Calculated properties

Formula, Space group, Theory, Remark, Result
Ti2WRu4Co, C2/m, PET-OMat-S (machine-learned potential), -, "shear modulus (VRH average) 53.22 GPa; Young's modulus (Voigt–Reuss–Hill average) 148.1 GPa; isotropic Poisson ratio (VRH) 0.391; isotropic aggregate VP 5.243 km/s; speed of sound (shear waves, polycrystal) 2.218 km/s; ΘD (elastic) 307.9 K"
Pt4AgZn3, "I4/mmm, no. 139", SevenNet-l3i5 (machine-learned potential), -, shear modulus (VRH average) 42.19 GPa; Young's modulus (Voigt–Reuss–Hill average) 117.5 GPa; elastic tensor component C11 224.3 GPa; elastic tensor component C12 177.1 GPa; elastic tensor component C13 156.4 GPa; elastic tensor component C33 209.7 GPa
CdCrSi4O10, "P4/ncc, no. 130", DFT-r2SCAN, -, shear modulus (VRH average) 34.62 GPa; Young's modulus (Voigt–Reuss–Hill average) 94.76 GPa; elastic tensor component C11 226.7 GPa; elastic tensor component C12 108.6 GPa; elastic tensor component C13 76.01 GPa; elastic tensor component C33 147.2 GPa
Ru5Sn2Si, "I4/mmm, no. 139", PET-OMat-S (machine-learned potential), doubtful: it relaxed to a cell whose proportions differ from the given one's by over 8%, "shear modulus (VRH average) 60.72 GPa; Young's modulus (Voigt–Reuss–Hill average) 165.5 GPa; largest normal-mode wavenumber at the simulation cell's Brillouin-zone center 283.4 1/cm; isotropic Poisson ratio (VRH) 0.362; isotropic aggregate VP 5.177 km/s; speed of sound (shear waves, polycrystal) 2.405 km/s"